hybrid DFT (HSE06) run on bixbyite indium(III) oxide (space group Ia-3), complex formed by substitutional magnesium on the indium site and an indium vacancy defect, on the In site with 6 O neighbours at a mean 2.18 Å and the In site with 6 O neighbours at a mean 2.19 Å, net spin 2 μB at charge 0 and 1 μB at charge -1 finished: acceptor ionization energy (−1/0) = 1.59 eV, (−1/0) defect level below the bottom of the conduction band = 1.01 eV